{"formula": "Na2Rb2SSe", "sg": "P4mm", "xc": "DD-RSH-CAM", "calculated smallest direct gap [eV]": 3.164}
{"formula": "Rb2LiRhBr6", "sg": "P-3m1", "case": "+3% uniaxial strain along [11-20]", "xc": "GGA-PBEsol", "frequency of the lowest Γ-point optical mode (negative values denote imaginary frequencies) [cm^-1]": 18.45, "mean high-frequency relative permittivity": 3.713, "orientationally averaged refractive index in the long-wavelength limit": 1.927}